Relaxed structures from a DFT study of interstitial C near the interface of nitrided SiO2 on the polar faces of 4H-SiC

They can include metastable forms and reference structures, such as a clean host or a free molecule. Learned potentials proposed many of the starting structures, and made any amorphous part.

A periodic cell (C84H3N13O62Si122), relaxed in r2SCAN:
284
Lattice="11.0972 0 0 -0.4268 11.089 0 -0.4669 -0.38 26.8402" pbc="T T T"
C 8.007 0.707 0.538
C 2.047 2.064 0.703
C 6.371 6.514 0.728
C 3.309 7.29 0.67
C 0.23 7.953 0.674
C 10.15 2.943 0.788
C 1.238 5.061 0.847
N 5.434 9.571 0.841
N 5.033 1.392 0.892
N 8.401 8.79 0.88
N 2.473 10.257 0.92
N 10.564 10.975 0.89
N 7.123 3.612 0.962
N 4.221 4.288 0.952
N 9.274 5.825 0.991
Si 5.061 7.85 1.237
Si 7.129 10.012 1.244
Si 1.598 0.329 1.348
Si 9.749 1.139 1.302
Si 6.705 1.909 1.34
Si 3.783 2.594 1.342
Si 2.018 8.557 1.309
Si 10.07 9.293 1.291
Si 4.168 10.773 1.324
Si 0.784 3.337 1.415
Si 8.802 4.139 1.425
Si 5.869 4.78 1.422
Si 2.971 5.515 1.402
Si -0.136 6.252 1.448
Si 8.076 7.078 1.391
C 5.039 7.761 3.146
C 1.599 0.385 3.238
C 9.703 1.136 3.208
C 6.734 1.862 3.232
C 3.737 2.593 3.24
C 2.027 8.502 3.208
C 10.153 9.243 3.208
C 7.155 10.032 3.177
C 4.174 10.755 3.2
C 0.764 3.34 3.282
C 8.857 4.093 3.294
C 5.882 4.828 3.29
C 2.911 5.557 3.268
C -0.097 6.291 3.297
C 8.013 7.057 3.268
Si 6.733 8.296 3.841
Si 3.782 9.019 3.774
Si 8.863 10.489 3.848
Si 6.301 0.146 3.863
Si 3.311 0.871 3.868
Si 0.316 1.612 3.876
Si 8.429 2.358 3.884
Si 5.448 3.091 3.888
Si 2.475 3.823 3.896
Si 10.57 4.571 3.921
Si 7.581 5.331 3.915
Si 4.608 6.062 3.882
Si 1.618 6.773 3.864
Si 9.721 7.542 3.902
Si 0.749 9.748 3.861
C 3.839 9.025 5.635
C 1.624 6.77 5.747
C 6.299 0.145 5.77
C 3.308 0.871 5.766
C 0.306 1.618 5.766
C 8.429 2.358 5.78
C 5.447 3.092 5.78
C 2.462 3.817 5.778
C 10.57 4.594 5.807
C 7.577 5.327 5.798
C 4.6 6.057 5.778
C 9.722 7.543 5.794
C 6.737 8.277 5.754
C 0.779 9.738 5.779
C 8.866 10.476 5.763
Si 2.162 8.518 6.186
Si 1.594 0.396 6.391
Si 9.7 1.114 6.395
Si 6.722 1.863 6.409
Si 3.743 2.59 6.402
Si 0.743 3.347 6.406
Si 8.853 4.092 6.406
Si 5.871 4.819 6.415
Si 2.898 5.532 6.4
Si -0.089 6.335 6.426
Si 8.011 7.05 6.416
Si 5.04 7.777 6.382
Si 10.156 9.251 6.434
Si 7.143 9.997 6.401
Si 4.159 10.729 6.383
C 2.39 8.167 7.929
C 1.519 0.507 8.261
C 9.666 1.114 8.279
C 6.699 1.856 8.302
C 3.739 2.564 8.285
C 0.71 3.384 8.29
C 8.829 4.093 8.281
C 5.86 4.803 8.307
C 2.904 5.409 8.285
C -0.109 6.35 8.323
C 8.002 7.042 8.316
C 5.042 7.742 8.287
C 10.07 9.278 8.338
C 7.083 9.994 8.3
C 4.089 10.709 8.296
C 1.657 8.857 8.834
Si -0.143 -0.081 8.95
Si 7.966 0.625 8.937
Si 4.993 1.344 8.933
Si 2.006 2.159 8.89
Si 10.083 2.844 8.875
Si 7.134 3.583 8.938
Si 1.16 5.104 8.915
Si 9.277 5.8 8.949
Si 6.304 6.523 8.942
Si 3.4 7.055 8.919
Si 5.371 9.476 8.948
Si 4.171 4.251 8.952
Si 8.364 8.785 8.954
Si 2.342 10.489 9.022
Si 0.116 8.022 9.173
C 10.065 2.835 10.728
C 7.962 0.629 10.839
C 4.974 1.36 10.835
C 2.017 2.093 10.758
C 7.12 3.589 10.836
C 1.136 5.115 10.78
C 6.256 6.538 10.84
C 3.253 7.241 10.819
C -0.134 -0.099 10.865
C 4.137 4.313 10.863
C 9.241 5.787 10.854
C 8.365 8.784 10.852
C 5.37 9.481 10.851
C 2.396 10.296 10.92
C 0.143 7.987 11.027
Si 0.705 3.345 11.18
Si 1.929 8.497 11.412
Si 1.551 0.425 11.545
Si 9.681 1.144 11.455
Si 6.677 1.869 11.452
Si 3.684 2.595 11.474
Si 8.839 4.055 11.455
Si 5.849 4.815 11.488
Si 2.825 5.528 11.501
Si 7.964 7.045 11.455
Si 4.953 7.741 11.485
Si 7.076 10 11.47
Si 4.118 10.735 11.492
Si -0.175 6.249 11.572
Si 10.047 9.294 11.551
C 0.701 3.328 12.906
C 6.656 1.882 13.323
C 7.973 7.059 13.32
C 1.943 8.483 13.348
C 9.693 1.173 13.358
C 3.663 2.607 13.386
C 8.874 4.048 13.377
C 5.883 4.831 13.404
C 2.803 5.498 13.44
C 4.938 7.718 13.407
C 10.068 9.33 13.444
C 7.077 10.011 13.361
C 4.113 10.714 13.377
C 1.56 0.424 13.524
C -0.161 6.232 13.505
Si 0.327 1.837 13.933
Si 8.374 2.361 13.945
Si 2.187 3.732 13.911
Si -0.403 4.373 13.95
Si 7.639 5.331 13.945
Si 3.65 8.977 13.923
Si 6.226 0.161 13.971
Si 3.306 0.887 14.03
Si 5.396 3.128 14.002
Si 9.648 7.586 13.99
Si 6.664 8.262 13.98
Si 8.767 10.562 13.984
Si 4.529 5.963 14.063
Si 1.547 6.736 14.091
Si 0.697 9.74 14.08
C 0.711 3.288 15.229
H 6.663 8.248 15.461
O 8.354 2.204 15.587
O 7.935 5.455 15.561
O 3.472 8.935 15.551
O 8.512 10.75 15.616
N 6.27 0.418 15.714
O 3.607 0.974 15.656
O 4.539 5.691 15.708
N 9.48 7.78 15.701
N 5.348 3.11 15.765
N 0.727 9.423 15.83
N 1.625 6.796 15.874
Si 7.887 0.77 16.221
Si 5.027 1.473 16.313
H 0.703 3.258 16.319
Si 2.126 8.438 16.305
Si 8.972 6.319 16.456
Si 4.993 4.505 16.745
O 10.346 5.446 16.72
Si -0.63 8.776 16.716
Si 0.604 6.257 17.187
O 6.109 5.174 17.729
O 0.025 7.685 17.74
O 7.888 0.889 17.799
O 3.898 3.945 17.846
O 8.216 6.765 17.783
O 2.591 8.437 17.832
O 9.757 9.698 17.841
O 4.886 1.527 17.93
Si 6.863 6.345 18.545
O 1.163 5.657 18.61
O 5.947 7.673 18.71
O 0.279 0.659 18.839
Si 3.987 2.607 18.772
O 2.506 2.008 18.999
Si 10.008 10.479 19.229
Si 7.612 0.389 19.3
O 6.022 10.34 19.346
Si 2.464 8.862 19.37
O 2.074 10.432 19.39
Si 1.718 0.749 19.587
O 9 -0.234 19.8
Si 5.528 8.836 19.76
O 7.424 5.802 19.955
Si 0.682 6.378 20.024
O 3.939 8.778 20.013
O 10.14 6.214 20.112
O 1.426 7.841 20.098
O 7.403 1.735 20.165
O 4.638 2.826 20.225
O -0.381 9.809 20.565
Si 8.806 5.52 20.753
O 8.931 3.892 20.872
O 1.408 0.868 21.187
O 6.222 8.443 21.16
Si 7.925 2.711 21.358
O 1.195 5.649 21.384
Si 5.136 2.619 21.745
Si 0.209 10.667 21.835
O 6.556 3.385 21.929
O 5.44 1.073 22.152
O 8.59 6.144 22.219
O 7.591 10.431 22.159
O 8.669 1.836 22.506
Si 6.608 9.207 22.513
O 3.985 3.12 22.748
O 10.527 0.024 22.788
O 1.271 9.898 22.791
Si 8.974 0.323 23.004
Si 1.305 5.785 22.986
O 5.315 9.811 23.265
O 2.373 6.919 23.422
Si 5.286 0.242 23.534
O 1.836 4.377 23.548
Si 7.741 6.615 23.487
O 7.354 8.17 23.458
O 6.403 5.714 23.643
O -0.083 6.143 23.724
O 3.724 0.229 23.866
Si 3.191 3.665 24.032
Si 2.045 10.355 24.149
O 8.623 0.005 24.57
O 4.606 7.316 24.705
O 6.147 0.879 24.773
O 4.211 4.682 24.77
Si 5.314 5.858 24.816
O 8.644 6.527 24.805
Si 3.007 7.521 24.774
O 2.587 9.055 24.919
O 1.514 0.128 25.117
O 2.659 2.534 25.061
Si 10.139 6.054 25.083
O -0.042 2.155 25.195
O 8.284 2.37 25.339
O 10.004 4.469 25.444
Si 7.61 0.87 25.508
Si 1.435 1.651 25.669
Si 9.749 2.912 25.808
O 2.527 6.697 26.098
O -0.279 7.153 26.105
O 6.166 5.84 26.184
H 0.811 4.683 26.597

A periodic cell (C84H3N13O62Si122, charge -2), relaxed in r2SCAN:
284
Lattice="11.0972 0 0 -0.4268 11.089 0 -0.4669 -0.38 26.8402" pbc="T T T"
C 7.997 0.705 0.54
C 2.039 2.061 0.709
C 6.354 6.515 0.742
C 3.299 7.289 0.686
C 0.221 7.949 0.681
C 10.142 2.942 0.792
N 5.419 9.567 0.846
N 5.02 1.386 0.903
C 1.228 5.058 0.853
N 8.387 8.786 0.873
N 2.462 10.252 0.924
N 10.556 10.972 0.887
N 7.109 3.611 0.96
N 4.207 4.286 0.959
N 9.263 5.823 0.987
Si 9.743 1.135 1.312
Si 5.045 7.851 1.27
Si 2.008 8.553 1.331
Si 10.057 9.289 1.297
Si 7.115 10.006 1.255
Si 1.589 0.324 1.365
Si 6.692 1.908 1.353
Si 3.773 2.591 1.365
Si 0.776 3.335 1.429
Si 8.789 4.138 1.434
Si 5.855 4.778 1.437
Si 2.958 5.515 1.425
Si 8.062 7.075 1.4
Si 4.154 10.764 1.351
Si -0.147 6.25 1.462
C 1.591 0.378 3.243
C 9.697 1.135 3.205
C 6.724 1.86 3.234
C 5.02 7.767 3.169
C 2.012 8.498 3.217
C 10.136 9.238 3.198
C 7.143 10.031 3.172
C 4.161 10.744 3.221
C 3.726 2.591 3.252
C 0.759 3.334 3.286
C 8.845 4.089 3.293
C 5.869 4.828 3.296
C 2.898 5.562 3.282
C -0.109 6.285 3.301
C 7.996 7.054 3.266
Si 3.752 9.013 3.834
Si 8.85 10.488 3.848
Si 6.29 0.144 3.877
Si 3.302 0.866 3.895
Si 0.313 1.605 3.892
Si 8.421 2.353 3.893
Si 5.438 3.09 3.904
Si 2.467 3.829 3.918
Si 10.561 4.562 3.928
Si 7.569 5.328 3.926
Si 4.597 6.066 3.905
Si 1.601 6.781 3.901
Si 9.704 7.536 3.905
Si 6.72 8.297 3.857
Si 0.731 9.737 3.877
C 3.785 9.017 5.695
C 8.848 10.481 5.744
C 6.291 0.146 5.768
C 3.301 0.869 5.78
C 0.312 1.606 5.773
C 8.426 2.349 5.778
C 5.442 3.093 5.786
C 2.459 3.834 5.792
C 10.559 4.57 5.799
C 7.568 5.322 5.801
C 4.593 6.067 5.787
C 1.592 6.785 5.771
C 9.698 7.53 5.781
C 6.727 8.283 5.754
C 0.732 9.726 5.764
Si 2.091 8.522 6.342
Si 1.594 0.357 6.408
Si 9.705 1.105 6.404
Si 6.721 1.86 6.421
Si 3.734 2.595 6.419
Si 0.746 3.336 6.419
Si 8.845 4.079 6.413
Si 5.859 4.824 6.429
Si 2.88 5.574 6.418
Si -0.119 6.312 6.422
Si 7.997 7.047 6.428
Si 5.029 7.79 6.415
Si 10.117 9.245 6.421
Si 7.137 10.005 6.406
Si 4.158 10.73 6.429
C 2.486 8.594 8.07
C 1.581 0.356 8.268
C 9.704 1.092 8.281
C 6.725 1.878 8.306
C 3.737 2.608 8.292
C 0.742 3.348 8.294
C 8.821 4.064 8.28
C 5.853 4.816 8.313
C 2.879 5.572 8.289
C -0.185 6.27 8.286
C 8.005 7.025 8.318
C 5.119 7.763 8.294
C 9.995 9.258 8.29
C 7.098 10.015 8.294
C 4.18 10.792 8.315
Si 7.992 0.632 8.936
Si 5.021 1.383 8.945
Si 2.032 2.07 8.888
Si 10.102 2.825 8.872
Si 7.132 3.586 8.94
Si 4.138 4.332 8.95
Si 1.162 5.132 8.911
Si 9.252 5.761 8.941
Si 6.316 6.535 8.948
Si 3.406 7.283 8.904
Si 8.339 8.785 8.943
Si 5.407 9.516 8.944
Si -0.528 10.931 8.948
Si 2.434 10.227 8.963
Si -0.056 7.949 9.127
C 1.526 8.558 9.203
C 10.084 2.83 10.726
C 7.985 0.636 10.84
C 5.005 1.385 10.843
C 2.032 2.083 10.752
C 7.129 3.591 10.838
C 1.149 5.127 10.774
C 9.24 5.763 10.849
C 6.283 6.539 10.845
C 3.342 7.248 10.826
C 8.354 8.79 10.847
C -0.113 -0.12 10.861
C 4.141 4.326 10.858
C 5.398 9.497 10.856
C 2.476 10.324 10.899
C 0.044 7.954 11.038
Si 1.905 8.499 11.087
Si 0.73 3.348 11.163
Si 9.712 1.134 11.445
Si 8.848 4.046 11.449
Si 7.982 7.043 11.447
Si 1.603 0.39 11.505
Si 6.696 1.875 11.451
Si 3.699 2.601 11.459
Si 5.857 4.824 11.478
Si 2.85 5.569 11.478
Si 4.985 7.753 11.493
Si 7.087 10.006 11.468
Si 4.142 10.75 11.491
Si -0.18 6.239 11.57
Si 10.039 9.285 11.554
C 0.72 3.329 12.893
C 6.675 1.883 13.329
C 7.989 7.06 13.321
C 1.938 8.477 13.341
C 9.714 1.172 13.356
C 3.678 2.61 13.379
C 8.889 4.045 13.375
C 5.894 4.834 13.402
C 2.817 5.509 13.429
C 4.961 7.728 13.419
C 7.096 10.017 13.368
C 4.135 10.717 13.383
C 1.58 0.414 13.507
C -0.154 6.22 13.51
C 10.073 9.332 13.454
Si 0.357 1.829 13.911
Si 8.395 2.361 13.937
Si 2.206 3.743 13.892
Si -0.383 4.369 13.939
Si 7.653 5.331 13.934
Si 3.633 8.972 13.896
Si 6.238 0.157 13.968
Si 3.32 0.883 14.013
Si 5.409 3.13 13.988
Si 4.539 5.977 14.047
Si 9.666 7.583 13.979
Si 6.68 8.268 13.982
Si 8.786 10.563 13.985
Si 1.56 6.762 14.057
Si 0.722 9.722 14.052
C 0.732 3.284 15.215
H 6.704 8.254 15.466
O 3.496 8.939 15.546
O 8.372 2.213 15.587
O 7.944 5.449 15.56
O 8.528 10.758 15.625
N 6.286 0.423 15.722
O 3.617 0.982 15.652
O 4.551 5.698 15.705
N 9.498 7.771 15.702
N 5.358 3.112 15.763
N 0.732 9.433 15.837
N 1.629 6.792 15.871
Si 7.902 0.78 16.21
Si 5.037 1.474 16.298
H 0.724 3.252 16.305
Si 2.135 8.439 16.267
Si 8.986 6.314 16.444
Si 4.996 4.506 16.725
O 10.352 5.437 16.738
Si -0.613 8.771 16.708
Si 0.614 6.26 17.174
O 6.105 5.167 17.734
O 7.909 0.902 17.797
O 3.9 3.949 17.841
O 8.226 6.753 17.779
O 0.026 7.679 17.752
O 2.59 8.438 17.812
O 9.757 9.682 17.848
O 4.892 1.528 17.925
Si 6.869 6.341 18.527
O 1.165 5.656 18.613
O 5.958 7.675 18.702
O 0.278 0.657 18.838
Si 3.989 2.608 18.753
O 2.508 2.009 18.994
Si 10.007 10.472 19.22
Si 7.621 0.394 19.285
Si 2.467 8.861 19.342
O 6.033 10.343 19.339
O 2.076 10.432 19.389
Si 1.72 0.748 19.575
Si 5.533 8.839 19.742
O 9.006 -0.226 19.805
O 7.421 5.806 19.95
Si 0.681 6.388 20.01
O 3.944 8.784 19.993
O 10.137 6.222 20.119
O 1.436 7.847 20.096
O 7.401 1.734 20.163
O 4.629 2.825 20.22
O -0.383 9.81 20.566
Si 8.801 5.526 20.748
O 8.925 3.896 20.875
O 1.408 0.871 21.179
O 6.217 8.448 21.151
Si 7.918 2.712 21.354
O 1.187 5.663 21.381
Si 5.127 2.618 21.737
Si 0.207 10.673 21.829
O 6.547 3.385 21.922
O 5.436 1.073 22.148
O 8.577 6.146 22.216
O 7.592 10.428 22.161
O 8.658 1.837 22.504
Si 6.602 9.207 22.506
O 3.979 3.115 22.745
O 10.523 0.036 22.78
O 1.265 9.907 22.792
Si 8.969 0.326 23.006
Si 1.29 5.789 22.983
O 5.309 9.814 23.256
O 2.346 6.927 23.431
Si 5.283 0.245 23.532
O 1.831 4.379 23.532
Si 7.732 6.611 23.49
O 7.339 8.166 23.453
O 6.399 5.707 23.65
O -0.1 6.132 23.722
O 3.721 0.233 23.861
Si 3.18 3.664 24.028
Si 2.04 10.362 24.15
O 8.618 0.005 24.57
O 4.594 7.317 24.668
O 6.147 0.878 24.767
O 4.201 4.683 24.76
Si 5.3 5.862 24.818
O 8.639 6.531 24.803
Si 2.996 7.524 24.779
O 2.585 9.062 24.913
O 1.508 0.135 25.112
O 2.645 2.536 25.053
Si 10.131 6.049 25.092
O -0.048 2.156 25.198
O 8.28 2.364 25.337
O 9.989 4.463 25.437
Si 7.606 0.866 25.52
Si 1.427 1.653 25.683
Si 9.742 2.909 25.821
O 2.537 6.702 26.103
O -0.28 7.148 26.104
O 6.139 5.86 26.188
H 0.807 4.681 26.603

A periodic cell (C84H3N13O62Si122, charge -2), relaxed in r2SCAN:
284
Lattice="11.0972 0 0 -0.4268 11.089 0 -0.4669 -0.38 26.8402" pbc="T T T"
C 7.997 0.705 0.54
C 2.039 2.061 0.709
C 6.354 6.515 0.742
C 3.299 7.289 0.686
C 0.221 7.949 0.681
C 10.141 2.942 0.792
N 5.419 9.567 0.846
N 5.02 1.386 0.903
C 1.228 5.059 0.853
N 8.387 8.786 0.873
N 2.462 10.252 0.924
N 10.556 10.972 0.887
N 7.109 3.611 0.96
N 4.207 4.286 0.959
N 9.262 5.823 0.987
Si 9.743 1.136 1.312
Si 5.045 7.851 1.27
Si 2.008 8.553 1.331
Si 10.057 9.289 1.297
Si 7.115 10.006 1.255
Si 1.589 0.324 1.365
Si 6.692 1.908 1.353
Si 3.773 2.591 1.364
Si 0.776 3.335 1.429
Si 8.788 4.138 1.434
Si 5.855 4.778 1.437
Si 2.958 5.515 1.424
Si 8.062 7.075 1.4
Si 4.154 10.765 1.351
Si -0.147 6.25 1.462
C 1.591 0.378 3.243
C 9.697 1.135 3.205
C 6.724 1.86 3.234
C 5.02 7.767 3.169
C 2.012 8.498 3.217
C 10.136 9.238 3.198
C 7.143 10.031 3.172
C 4.161 10.744 3.221
C 3.726 2.591 3.252
C 0.759 3.335 3.286
C 8.844 4.089 3.293
C 5.869 4.828 3.296
C 2.898 5.562 3.282
C -0.109 6.286 3.301
C 7.996 7.054 3.266
Si 3.752 9.013 3.834
Si 8.85 10.488 3.848
Si 6.29 0.144 3.877
Si 3.302 0.866 3.895
Si 0.313 1.605 3.892
Si 8.421 2.353 3.893
Si 5.438 3.09 3.904
Si 2.467 3.829 3.918
Si 10.561 4.562 3.928
Si 7.569 5.329 3.926
Si 4.597 6.066 3.905
Si 1.601 6.781 3.901
Si 9.704 7.536 3.905
Si 6.72 8.297 3.857
Si 0.731 9.737 3.877
C 3.785 9.017 5.695
C 8.848 10.481 5.744
C 6.291 0.146 5.768
C 3.301 0.869 5.78
C 0.312 1.606 5.773
C 8.426 2.349 5.778
C 5.442 3.093 5.786
C 2.459 3.835 5.792
C 10.559 4.57 5.799
C 7.568 5.322 5.801
C 4.593 6.067 5.787
C 1.592 6.785 5.771
C 9.698 7.53 5.781
C 6.727 8.283 5.754
C 0.732 9.726 5.764
Si 2.091 8.522 6.342
Si 1.594 0.357 6.408
Si 9.705 1.105 6.404
Si 6.721 1.86 6.421
Si 3.734 2.595 6.419
Si 0.746 3.336 6.419
Si 8.844 4.079 6.413
Si 5.859 4.825 6.429
Si 2.88 5.574 6.418
Si -0.119 6.312 6.422
Si 7.997 7.047 6.428
Si 5.029 7.791 6.415
Si 10.117 9.245 6.421
Si 7.137 10.005 6.406
Si 4.158 10.73 6.429
C 2.486 8.594 8.07
C 1.581 0.357 8.268
C 9.704 1.092 8.281
C 6.725 1.878 8.306
C 3.737 2.608 8.292
C 0.742 3.348 8.294
C 8.82 4.064 8.28
C 5.853 4.816 8.313
C 2.879 5.572 8.289
C -0.185 6.27 8.286
C 8.005 7.025 8.318
C 5.119 7.763 8.294
C 9.995 9.258 8.29
C 7.098 10.015 8.294
C 4.18 10.792 8.315
Si 7.992 0.633 8.936
Si 5.021 1.383 8.945
Si 2.032 2.07 8.888
Si 10.102 2.826 8.872
Si 7.132 3.586 8.94
Si 4.138 4.332 8.95
Si 1.162 5.132 8.911
Si 9.252 5.761 8.941
Si 6.316 6.535 8.949
Si 3.406 7.283 8.904
Si 8.339 8.785 8.943
Si 5.407 9.516 8.944
Si -0.528 10.932 8.948
Si 2.434 10.227 8.963
Si -0.056 7.949 9.127
C 1.526 8.558 9.203
C 10.084 2.831 10.726
C 7.985 0.636 10.841
C 5.005 1.385 10.843
C 2.032 2.083 10.752
C 7.129 3.591 10.838
C 1.149 5.127 10.774
C 9.24 5.763 10.849
C 6.283 6.539 10.845
C 3.342 7.248 10.826
C 8.354 8.79 10.847
C -0.113 -0.12 10.861
C 4.141 4.327 10.858
C 5.397 9.497 10.856
C 2.476 10.324 10.899
C 0.044 7.954 11.038
Si 1.905 8.499 11.087
Si 0.73 3.348 11.163
Si 9.712 1.134 11.445
Si 8.848 4.046 11.449
Si 7.982 7.043 11.447
Si 1.603 0.391 11.505
Si 6.696 1.875 11.451
Si 3.699 2.601 11.459
Si 5.857 4.824 11.478
Si 2.85 5.569 11.478
Si 4.984 7.754 11.493
Si 7.086 10.006 11.468
Si 4.142 10.751 11.491
Si -0.18 6.239 11.57
Si 10.039 9.285 11.554
C 0.72 3.329 12.893
C 6.675 1.883 13.329
C 7.989 7.06 13.321
C 1.938 8.477 13.341
C 9.714 1.173 13.357
C 3.678 2.611 13.379
C 8.889 4.045 13.375
C 5.894 4.834 13.403
C 2.817 5.509 13.43
C 4.961 7.729 13.419
C 7.096 10.017 13.368
C 4.135 10.717 13.383
C 1.58 0.414 13.507
C -0.154 6.221 13.51
C 10.073 9.332 13.454
Si 0.357 1.83 13.911
Si 8.395 2.361 13.938
Si 2.206 3.743 13.892
Si -0.383 4.369 13.939
Si 7.653 5.331 13.934
Si 3.633 8.972 13.896
Si 6.238 0.157 13.969
Si 3.32 0.883 14.013
Si 5.409 3.13 13.988
Si 4.539 5.977 14.048
Si 9.666 7.584 13.979
Si 6.68 8.268 13.982
Si 8.786 10.564 13.985
Si 1.56 6.762 14.057
Si 0.722 9.722 14.052
C 0.732 3.284 15.215
H 6.704 8.254 15.466
O 3.496 8.94 15.546
O 8.372 2.213 15.587
O 7.944 5.449 15.56
O 8.528 10.758 15.625
N 6.286 0.423 15.722
O 3.617 0.982 15.652
O 4.551 5.698 15.705
N 9.498 7.772 15.702
N 5.358 3.112 15.763
N 0.732 9.433 15.837
N 1.628 6.793 15.871
Si 7.902 0.78 16.211
Si 5.037 1.474 16.298
H 0.724 3.252 16.305
Si 2.135 8.439 16.267
Si 8.986 6.314 16.444
Si 4.996 4.506 16.725
O 10.353 5.437 16.738
Si -0.613 8.771 16.708
Si 0.614 6.26 17.174
O 6.105 5.167 17.734
O 7.909 0.902 17.797
O 3.9 3.949 17.841
O 8.226 6.753 17.779
O 0.026 7.679 17.752
O 2.59 8.439 17.812
O 9.756 9.682 17.848
O 4.892 1.528 17.925
Si 6.869 6.341 18.527
O 1.165 5.657 18.613
O 5.959 7.675 18.702
O 0.279 0.657 18.838
Si 3.989 2.608 18.753
O 2.508 2.009 18.995
Si 10.007 10.473 19.22
Si 7.621 0.395 19.285
Si 2.467 8.861 19.342
O 6.034 10.343 19.339
O 2.076 10.432 19.39
Si 1.72 0.748 19.576
Si 5.533 8.839 19.742
O 9.006 -0.225 19.805
O 7.421 5.806 19.95
Si 0.681 6.388 20.01
O 3.944 8.784 19.993
O 10.137 6.222 20.119
O 1.436 7.847 20.096
O 7.401 1.735 20.163
O 4.63 2.825 20.22
O -0.383 9.81 20.566
Si 8.801 5.527 20.748
O 8.925 3.896 20.875
O 1.407 0.871 21.18
O 6.217 8.448 21.151
Si 7.918 2.713 21.354
O 1.187 5.663 21.381
Si 5.127 2.619 21.737
Si 0.207 10.673 21.829
O 6.547 3.385 21.923
O 5.436 1.074 22.148
O 8.577 6.147 22.216
O 7.591 10.428 22.161
O 8.658 1.837 22.504
Si 6.602 9.207 22.506
O 3.979 3.115 22.745
O 10.523 0.035 22.781
O 1.265 9.907 22.792
Si 8.968 0.326 23.007
Si 1.29 5.789 22.983
O 5.309 9.814 23.256
O 2.346 6.927 23.431
Si 5.283 0.246 23.532
O 1.832 4.379 23.532
Si 7.732 6.612 23.49
O 7.338 8.166 23.454
O 6.399 5.707 23.65
O -0.1 6.132 23.722
O 3.721 0.233 23.861
Si 3.18 3.664 24.028
Si 2.04 10.362 24.15
O 8.618 0.005 24.57
O 4.594 7.317 24.668
O 6.147 0.878 24.767
O 4.201 4.683 24.76
Si 5.3 5.862 24.818
O 8.639 6.531 24.803
Si 2.996 7.524 24.779
O 2.585 9.062 24.913
O 1.508 0.135 25.112
O 2.645 2.536 25.053
Si 10.131 6.049 25.092
O -0.049 2.156 25.198
O 8.28 2.364 25.337
O 9.989 4.463 25.437
Si 7.606 0.866 25.52
Si 1.427 1.653 25.683
Si 9.742 2.909 25.821
O 2.537 6.702 26.103
O -0.28 7.148 26.104
O 6.138 5.86 26.188
H 0.807 4.681 26.603
